Computed values

* MgSc2ZrO6 (R3): GGA-PBEsol electron effective mass 2.02 electron masses
* Ag3 S3 Ta1 Te1 (R3m): BEEF-vdW (remark: doubtful) electron effective mass 0.52 electron masses
* Al3As2Sb (P3m1): GGA-PBEsol (remark: doubtful) electron effective mass 0.10 electron masses
* Ca1 Mg1 S2 (P4/mmm): r²SCAN+D4 electron effective mass 0.35 electron masses
* Ac1 La1 S2 Se2 Tl2 (P2/m): optB86b-vdW (remark: doubtful) electron effective mass 0.77 electron masses
* K3AlGa2Sb3H3 (Cm): DFT-LDA electron effective mass 0.09 electron masses
* Bi2 S6 Sb1 Sc1 (P1): DFT-LDA electron effective mass 0.51 electron masses
* Cs1 H2 K1 (R3m): r²SCAN electron effective mass 0.47 electron masses
* Rb1 Sc1 Te2 (P6_3/mmc): GGA-PBEsol electron effective mass 0.59 electron masses
* Bi1 Ga1 O4 (Cmmm): mBJ electron effective mass 0.19 electron masses
* Mg1 S3 Te1 Zn3 (Pmn2_1): GGA-PBEsol electron effective mass 0.17 electron masses
* Li1 P1 Sr1 (R-3m): r²SCAN (remark: doubtful) electron effective mass 0.27 electron masses
* Ge1 Hf1 O3 (R3m): TASK electron effective mass 0.78 electron masses
* Mg2Hg2Zn3Te7 (R3m): r²SCAN+rVV10 electron effective mass 0.08 electron masses
* Ge2 O8 Ta1 Y1 (I-4m2): DFT-LDA electron effective mass 0.45 electron masses
* O3 Sr2 Zn1 (Immm): MGGAC electron effective mass 0.37 electron masses